First-principles data

According to r2SCAN+D3(BJ), AsBe2Na2Sb (P-6m2) (SL with (m, n) = (1, 1)) has a heat of formation of -0.4 eV/atom.
According to DFT (r2SCAN), Al4As2NP (I-4) (remark: doubtful) has a hole eff. mass (directional harmonic avg.) of 1.208 m_e.